* As2Se3, sheet, +1.6% biaxial strain in its plane: HSE06@PBE electron affinity 3.46 eV
* GeSe, nanosheet, +6% uniaxial strain along a shortest lattice vector, other dimensions held: LDA electron affinity 4.03 eV
* GeSb2Te4, sheet: PBEsol electron affinity 4.13 eV
* Al6Se5S, nanosheet, +0.5% biaxial strain in its plane: PBEsol electron affinity 3.97 eV
* SnS, nanosheet, -1.5% biaxial strain in its plane: PBE electron affinity 3.13 eV
* W2Se3S, nanosheet, +2.4% biaxial strain in its plane: PBEsol (remark: doubtful) electron affinity 3.92 eV
* GaSBr, sheet, +1% biaxial strain in its plane: vdW-DF-cx electron affinity 4.83 eV
* HfSTe, nanosheet, +0.75% biaxial strain in its plane: HSE06@PBE (remark: doubtful) electron affinity 4.90 eV
* W2S3Se, nanosheet: LDA+SOC electron affinity 4.13 eV
* GaBiS3, nanosheet: PBEsol electron affinity 4.31 eV
* ZrHfS2Se2, nanosheet, +1% biaxial strain in its plane: PBEsol electron affinity 5.28 eV
* Bi2MnTe4, nanosheet: HSE06 electron affinity 3.93 eV
* HfSSe, nanosheet, +1.5% biaxial strain in its plane: LDA (remark: doubtful) electron affinity 5.17 eV
* ZnHgBr4, sheet: PBEsol electron affinity 4.66 eV
* GeBi2STe3, nanosheet, +4.5% uniaxial strain in its plane, at right angles to a shortest lattice vector: HSE06 (remark: doubtful: the step to a band edge, which was taken from another method's bands, may not hold here) electron affinity 5.34 eV
* Bi2S3, nanosheet, +3.6% biaxial strain in its plane: HSE06@PBE electron affinity 5.53 eV